Within HSE06 hybrid DFT, SrCa3Te2S2 (Cmmm) (remark: doubtful: it includes the strain energy of another functional's geometry) is found to have a SrCa3S4–SrCa3Te4 mixing energy (Cmmm endmembers as reference) of 101.0 meV per atom.